DFT results

transition-state theory on optB88-vdW//r2SCAN+rVV10 gives the reaction O-H* + HfCp2Me2 → O-Hf(C5H5)Me2* + CpH (HfCp2Me2 = bis(cyclopentadienyl)dimethylhafnium) on methylated amorphous SiO2 with 2.8 Si-CH3/nm² and 1.4 OH/nm² (model of SiOCH) (1.45 nm² supercell, gas pressure 10 Pa) (remark: r2SCAN+rVV10 missed its lab check on sticking probabilities; one patch of a glass that a learned potential made; the slab may have a lower form; with estimated vibrations) a log10 of the rate constant of the reaction from the adsorbed state in s⁻¹ (250 °C) of 1.3.
transition-state theory on optB88-vdW//r2SCAN+rVV10 predicts that the reaction Ru(tmm)(CO)3 → C7H5O3Ru* + H* (by C-H scission; Ru(tmm)(CO)3 = tricarbonyl(trimethylenemethane)ruthenium) at a full inhibitor layer of benzenethiol (bound by PhSH → C6H5* + S* + ½ H2; 1.9 per nm²) on clean ruthenium (0001) surface (1.57 nm² supercell, gas pressure 10 Pa) (remark: not checked against measurements; the inhibitors move aside, over an unknown barrier; with estimated vibrations) has a log10 of the rate constant of the reaction from the adsorbed state in s⁻¹ (250 °C) of -3.0.
transition-state theory on rev-vdW-DF2//r2SCAN+rVV10 predicts that the reaction O-H* + Ru(EtCp)2 → O-Ru(EtCp)* + EtCpH (Ru(EtCp)2 = bis(ethylcyclopentadienyl)ruthenium) at a full inhibitor layer of butanethiol (bound by BuSH + OH* → C4H9S* + H2O; 2.7 per nm²), less one molecule per cell, on OH-terminated amorphous TiO2 (4.1 OH nm⁻²) (1.46 nm² supercell, gas pressure 10 Pa) (remark: not checked against measurements; one patch of a glass that a learned potential made; with estimated vibrations) has a log10 of the rate constant of the reaction from the adsorbed state in s⁻¹ (250 °C) of -6.4.
transition-state theory on ωB97M-V//r2SCAN+rVV10 gives the reaction N-H* + SiH3(NiPr2) → N-SiH2(NiPr2)* + H2 (SiH3(NiPr2) = (diisopropylamino)silane) on NH2/NH-terminated amorphous Si3N4 (4.3 NH2/nm², 4.3 NH/nm²) (1.16 nm² supercell, gas pressure 10 Pa) (remark: r2SCAN+rVV10 missed its lab check on sticking probabilities; a lower path may exist; its edge-sharing tetrahedra may be unusually reactive; one patch of a glass that a learned potential made; the slab has a lower form; with estimated vibrations) a log10 of the rate constant of the reaction from the adsorbed state in s⁻¹ (250 °C) of -3.2.